crystal, space group, system, method, remark, result
trigonal AsAlN2, P3m1, -, RPBE, -, density of states within about 0.2 eV of the Fermi energy 0.356 states/eV per atom
hcp aluminum, -, (0001) plane strained biaxially by -1.6%, PBE, -, density of states within about 0.2 eV of the Fermi energy 0.420 states/eV per atom; mean in-plane stress σ∥ (positive = tensile) -2.812 GPa
tetragonal Hf2Au, I4/mmm, "(001) in-plane biaxial strain of +1.5%, no out-of-plane cell relaxation", PBEsol, -, density of states within about 0.2 eV of the Fermi energy 0.381 states/eV per atom; average vF 4.640 10⁵ m/s; ΔE vs. the undeformed cell 8.408 meV per atom; mean in-plane stress σ∥ (positive = tensile) 4.403 GPa
MoReSe4, Cm, -, LDA, -, density of states within about 0.2 eV of the Fermi energy 0.429 states/eV per atom
cubic Laves phase LuAl2, Fd-3m, "+1.5% biaxial strain in the (001) plane, other dimensions held", r2SCAN, -, density of states within about 0.2 eV of the Fermi energy 0.542 states/eV per atom
WReS4, -, sheet, PBEsol+SOC, -, density of states within about 0.2 eV of the Fermi energy 0.530 states/eV per atom
tetragonal WMoO6, P4/mmm, at a pressure of 7.5 GPa, PBEsol, -, density of states within about 0.2 eV of the Fermi energy 0.076 states/eV per atom
trigonal Pb3CGe2, P3m1, -, revPBE, -, density of states within about 0.2 eV of the Fermi energy 0.194 states/eV per atom
hexagonal MoTaS2Se2, P-6m2, applied [11-20]–[1-100] shear of +4.5%, LDA, -, density of states within about 0.2 eV of the Fermi energy 0.444 states/eV per atom
orthorhombic W3Ta3PtAg, Pmmm, -, r²SCAN+SOC, -, density of states within about 0.2 eV of the Fermi energy 0.745 states/eV per atom
Ga3N2Sb, P3m1, -, RPBE, doubtful, density of states within about 0.2 eV of the Fermi energy 0.219 states/eV per atom
monoclinic ZrTiSi2, P21/m, (100) plane strained biaxially by +3%, PW91, -, density of states within about 0.2 eV of the Fermi energy 0.298 states/eV per atom
orthorhombic HfSnSi, Fdd2, at a pressure of 1.5 GPa, PBEsol, -, density of states within about 0.2 eV of the Fermi energy 0.340 states/eV per atom
monoclinic SnGeSe4, P2/m, [001] axis strained uniaxially by -1%, PBE+D3(BJ), doubtful, density of states within about 0.2 eV of the Fermi energy 0.135 states/eV per atom
tetragonal CoAl3, P4/mmm, "(001) in-plane biaxial strain of +2.4%, no out-of-plane cell relaxation", PBEsol, -, density of states within about 0.2 eV of the Fermi energy 0.518 states/eV per atom; average vF 5.302 10⁵ m/s; ΔE vs. the undeformed cell 13.73 meV per atom; mean in-plane stress σ∥ (positive = tensile) 6.188 GPa
tetragonal RuNiAg2, P4/mmm, -, RPBE, -, density of states within about 0.2 eV of the Fermi energy 1.066 states/eV per atom; average vF 2.866 10⁵ m/s; spin polarization around the Fermi energy -42.51 %; highest spin moment of any atom 1.457 μB
orthorhombic HfWO4, Cmmm, -, r²SCAN+rVV10, -, density of states within about 0.2 eV of the Fermi energy 0.739 states/eV per atom
monoclinic NbW2Mo, Pm, -, PBE, -, density of states within about 0.2 eV of the Fermi energy 0.428 states/eV per atom; average vF 7.421 10⁵ m/s
ZrMoS4, P-6m2, +0.8% uniaxial strain along [0001], PW91, doubtful, density of states within about 0.2 eV of the Fermi energy 0.159 states/eV per atom
cubic PbRuO3, Pm-3m, -, optB88-vdW, -, density of states within about 0.2 eV of the Fermi energy 0.622 states/eV per atom; spin polarization around the Fermi energy -5.77 %; highest spin moment of any atom 0.864 μB
rhombohedral Hg6Sb3As, R-3m, -, r²SCAN+rVV10, doubtful, density of states within about 0.2 eV of the Fermi energy 0.423 states/eV per atom
orthorhombic TiTaMo4, Amm2, "under uniaxial strain of +2.4% in the [001] direction, other dimensions fixed", r2SCAN, -, density of states within about 0.2 eV of the Fermi energy 0.659 states/eV per atom
FeCoPdMn, Pmmm, -, revPBE, -, density of states within about 0.2 eV of the Fermi energy 1.544 states/eV per atom; average vF 2.588 10⁵ m/s; spin polarization around the Fermi energy 1.04 %; highest spin moment of any atom 2.561 μB
alpha-tantalum hemicarbide, P-3m1, -, LAK, -, density of states within about 0.2 eV of the Fermi energy 0.207 states/eV per atom; average vF 5.515 10⁵ m/s